| Compound | Functional | Remark | Energy of the configuration with broken surface bonds relative to the lowest-energy intact one [eV] |
|---|---|---|---|
| Ni_2 on F-terminated TiN(111), F filling every site of the next N layer | r²SCAN+rVV10 | an idealized termination; this method missed its lab check; reactions weren't searched for, so a lower one may exist | -2.15 |